Simulation summary

When a surface Ir atom (bonded to O and 9 Ir, and to C of the adsorbate; 1.2 Å below the adsorbate-free surface's top heavy atom; one of 2 alike) beside reacted Mo(CO)6 (split into C5MoO5 (on Ir and O) and CO (on Ir)) on Ir(111), with a quarter layer of O in fcc hollows (2×2) (coverage 0.98 per nm²) is calculated with r2SCAN+rVV10 (remark: other products may be lower), the d(Ir–O) is 2.06 Å, the min. Ir-Ir bond distance is 2.67 Å, the d_max(Ir–Ir) is 2.81 Å and the surface–adsorbate Ir–C bond length is 2.08 Å.